DFT results

| compound | symmetry | method | μn in the cell [cm² V⁻¹ s⁻¹] | μh in the photovoltaic cell [cm² V⁻¹ s⁻¹] |
|---|---|---|---|---|
| Bi3SbTe6 | P21/m | AMSET (on r2SCAN's bands) | 43.3 | 26.2 |
| ZnIn₂P₂Te | Pmn2₁, No. 31 | AMSET (on r2SCAN's bands) | 1510.7 | 150.2 |